Computed values

| formula | space group | system | method | remark | result |
|---|---|---|---|---|---|
| α-quartz SiO2 | P3_221 | Na_i, total magnetization (μB): 1 for q = 0, 0 for q = -1, metastable minimum for q = -1 | DFT-r2SCAN | one charge is never the lowest (negative U); such energies were too low in their lab check | vertical photoionization energy (electron release from charge -1) 4.31 eV; vertical emission energy if radiative (hole capture at charge -1) 2.30 eV |
| the reaction Ti(CH3)* → Ti* + CH3* on Si-terminated C49-TiSi2(021) (axes a < c < b) | - | - | harmonic transition-state theory on optB88-vdW//rev-vdW-DF2 | the same calculation in rev-vdW-DF2 missed its lab check on barriers | log10 of the forward rate constant in s⁻¹ (200 °C) 0.9; log10 of the forward rate constant in s⁻¹ (300 °C) 3.0; log10 of the forward rate constant in s⁻¹ (400 °C) 4.4; log10 of the backward rate constant in s⁻¹ (300 °C, per site at unit coverages) 0.6 |
| gas-phase dissociation SnCl2(OEt)⁺ → SnCl(OEt) + Cl⁺ | - | - | ωB97M-V//ωB97X-D3(BJ) | not checked against measurements; the ion is at best metastable | dissociation energy at 0 K 6.59 eV |
| the reaction Si3H8* → SiH3SiHSiH3* + H* on Si-terminated CoSi2(111) precovered with 6.3 CH2CHCH2 per nm² | - | 1.12 nm² cell | RPBE//rev-vdW-DF2 | the surface itself rearranges; an adsorbed state may be short-lived; the search may have missed a lower arrangement of the layer; the barrier may be too low, as DFT didn't follow the whole path | reverse activation barrier from the separately adsorbed products 1.40 eV |
| the gas-phase dissociative electron attachment e⁻ + OsO3F2 → OsO3F⁻ + F | - | - | B2GP-PLYP-D3(BJ)//ωB97X-D3(BJ) | not checked against measurements | thermochemical threshold energy at 0 K 0.22 eV |
| SiCl4 adsorbed on Ru(0001) | - | - | r²SCAN+rVV10//rev-vdW-DF2 | the same calculation in rev-vdW-DF2 missed its lab check on binding energies | harmonic free energy of adsorption at 10 Pa (200 °C) 0.33 eV; harmonic free energy of adsorption at 10 Pa (300 °C) 0.57 eV; harmonic free energy of adsorption at 10 Pa (400 °C) 0.80 eV |
| Si | Fd-3m | ordered alloy with Se substituting for 1 of 16 Si atoms, F-43m Si15Se cell, zero net charge, [111] tensile loading, transverse and shear stresses relaxed | RPBE | the structure may change to another form before the highest stress | true tensile stress (at 12.8% tensile strain) 12.0 GPa; true tensile stress (at 13.1% tensile strain) 12.2 GPa; true tensile stress (at 13.8% tensile strain) 12.3 GPa; true tensile stress (at 15% tensile strain) 12.6 GPa; true tensile stress (at 15.9% tensile strain) 12.6 GPa; true tensile stress (at 17.5% tensile strain) 12.5 GPa |
| the aqueous oxidation of the Si-Si bond of Si(OSiH3)3-SiH3 (a cluster model of silicon under its native oxide) by HO2⁻ | - | 3 further explicit waters, etchant at 1 mol/L, multistep oxidation | r²SCAN-D4/SMD//B3LYP-D4 | this method missed its lab check | Gibbs energy of the reactant complex relative to the separated reactants (25 °C) 26.0 kJ/mol; Gibbs energy of the intermediate relative to the separated reactants (adduct, 25 °C) -4.8 kJ/mol; Gibbs energy of the second transition state relative to the separated reactants (Si-O forms, Si-Si breaks, O-O breaks and H transfer, 25 °C) -10.0 kJ/mol; Gibbs energy of the product complex relative to the separated reactants (25 °C) -545.2 kJ/mol |
| aqueous half-reaction [Ti(OH)4(H2O)2] + e⁻ ⇌ [Ti(OH)4(H2O)2]⁻ | - | - | PBE0-D3(BJ)/SMD//B3LYP-D4 with 12 explicit outer waters | the method's mean absolute error on like measurements is 0.19 V | standard reduction potential vs SHE -0.75 V |
| interstitial H in non-crystalline In-Zn oxide of metal ratio In:Zn = 2:1 | - | realization no. 5 of the 168-atom cell, electron chemical potential at the CBM, atomic reference ½H2 | HISS | a learned potential made the glass; the activation energy is too high, to judge by measurements | lowest formation energy plus long-range migration barrier (charge +1) 0.16 eV |
| elementary step CH3N(CH3)CH2CHN(CH3)CH3* + O* → CH3N(CH3)CHCHN(CH3)CH3* + OH* on Co(0001) | - | - | harmonic transition-state theory on RPBE//rev-vdW-DF2 | - | log10 of the forward rate constant in s⁻¹ (200 °C, per site at unit coverages) 0.7; log10 of the forward rate constant in s⁻¹ (300 °C, per site at unit coverages) 2.9; log10 of the forward rate constant in s⁻¹ (400 °C, per site at unit coverages) 4.5; log10 of the backward rate constant in s⁻¹ (300 °C, per site at unit coverages) 3.6 |
| amorphous indium-zinc oxide (1:3 In:Zn) | - | O atom (neighbours Zn at 1.94 Å (which has 5 O), Zn at 1.99 Å (4 O), Zn at 2.00 Å (4 O), Zn at 2.01 Å (4 O)), defect-free, melt-quenched sample 3, broadened by 1 eV, energy scale aligned to the experimental peak of ZnO | r²SCAN with a full core hole | such values missed their lab check; a learned potential made the glass | onset of the O K-edge absorption (where the cross-section reaches 0.25 Mb) 532.27 eV; centroid of the O K-edge absorption (over 528 to 548 eV) 538.42 eV; peak energy of the O K-edge absorption (1st of 3 peaks) 534.9 eV; peak energy of the O K-edge absorption (2nd of 3 peaks) 536.2 eV; peak energy of the O K-edge absorption (3rd of 3 peaks) 543.2 eV |
| gas-phase dissociative ionization e⁻ + AlCl3(NCMe) → AlCl3 + MeCN⁺ + 2 e⁻ | - | NCMe: acetonitrile | PBE0-D3(BJ)//ωB97X-D3(BJ) | not checked against measurements | thermochemical threshold energy at 0 K 13.04 eV |
| Ag substituted at the Ru position in non-crystalline Ru80P20 | - | site average | DFT-r2SCAN | this method missed its lab check; a learned potential made the glass; sites were chosen for an easy hop of the host's atom | activation energy of the vacancy hop relative to Ru's own (barrier difference less binding) -0.78 eV |
| oxygen vacancy in amorphous mixed Ga–Zn oxide, metal ratio Ga:Zn = 1:5 | - | 150-atom supercell, sample 1 | DD-PBE0 + transition-state theory with r²SCAN prefactors | a learned potential made the glass; not checked against measurements | log10 of the defect's diffusivity in cm²/s (charge +2, at 100 °C) -21.0; log10 of the defect's diffusivity in cm²/s (charge +2, at 200 °C) -16.9; log10 of the defect's diffusivity in cm²/s (charge +2, at 300 °C) -14.3; log10 of the defect's diffusivity in cm²/s (charge +2, at 400 °C) -12.4 |
| amorphous Al2O3 on an amorphous InGaZnO4 substrate | - | Al atom (bonded to 5 O at 1.81 to 2.02 Å; 4.7 Å into the amorphous Al2O3 from the interface) in a stack | DFT-HSE06 | one small model of the interface | intrinsic-atomic-orbital (IAO) charge of Al (ground state) 1.31 e |
| cubic RhAl | Pm-3m | O_i, p(O2) = 1 bar, compound formation neglected | DFT-r2SCAN | not checked against measurements | log10 of the solubility in O atoms per host atom (100 °C) -8.7; log10 of the solubility in O atoms per host atom (400 °C) -6.7; log10 of the solubility in O atoms per host atom (800 °C) -5.7 |
| amorphous Ga-Zn oxide (Ga:Zn = 5:1) | - | O atom (bonded to 3 Ga; 3.24 Å from the defect) at an O vacancy holding one H (charge -1; as H on metal; the missing O was bonded to 3 Ga; nearest metals Ga at 1.5 Å, Ga at 1.7 Å, Ga at 2.1 Å, Ga at 3.2 Å and Ga at 3.4 Å) | LAK on r²SCAN geometries | such values missed their lab check; a learned potential made the glass; metals trap two of the electrons, and in HSE06 such forms are almost never as stable as charge +1 | quadrupole coupling C_Q of ¹⁷O 3.99 MHz |
| 4H-SiC | - | F_C, 4H polytype, charge +2, spin 1/2, on the quasi-cubic site of C, about Cs symmetry, nucleus: F with 2 Si at 1.87 to 1.90 Å, part of the defect, 2.5 Å from the atom with the most spin | r²SCAN on HSE06 geometries | this charge is never the stable one | net spin on the atom (in its Voronoi cell) 0.119 electrons |
| Mg/Ta co-substituted wurtzite GaN with cation-site fractions of 4.17% Mg and 2.08% Ta | - | relaxed lattice parameters and positions (zero stress), one Ga45Mg2TaN48 SQS, no configurational averaging | DFT-HSE06 | not checked against measurements | electromechanical coupling kt² 1.9 % |
| rhombohedral ZnInGaO4 | R3m | Cr_Zn | DD-RSH-CAM | a further charge may be stable; this method missed its lab check | lowest stable charge 0.00 e |
| complex formation equilibrium C2H3N3 + [Pt(H2O)4]²⁺ ⇌ [Pt(C2H3N3)(H2O)3]²⁺ + H2O in aqueous medium | - | ligand, in any protonation state: 1,2,4-triazole | ωB97M-V/SMD//B3LYP-D4 with 12 explicit outer waters | this method missed its lab check; the method's mean absolute error on like measurements is 1.8 log units | log10 of the binding constant at 25 °C 10.4; standard Gibbs energy of reaction at 25 °C -59.5 kJ/mol |
| amorphous In-Ga-Zn oxide (In:Ga:Zn = 3:2:1) | - | O atom (bonded to 3 In and 1 Ga; 2.77 Å from the defect) at an O vacancy holding one H (charge +1; as H on metal; the missing O was bonded to 3 In and 1 Ga; nearest metals Ga at 2.1 Å, In at 2.2 Å, In at 2.3 Å, In at 2.6 Å and Zn at 3.6 Å) | DFT-r2SCAN | not checked against measurements; a learned potential made the glass; without the cell's charged background, about 0.2 eV higher per unit of positive charge; with the core hole its sign may differ | initial-state O 1s binding-energy shift (relative to its element's mean in the defect-free film) 0.27 eV; initial-state O 1s binding-energy shift (relative to the same atom without the defect) -0.04 eV |
| the gas-phase dissociative ionization e⁻ + Sb(OMe)3 → Sb(OMe)2⁺ + OCH3 + 2 e⁻ | - | - | PBE0-D3(BJ)//ωB97X-D3(BJ) | not checked against measurements | thermochemical threshold energy at 0 K 10.05 eV |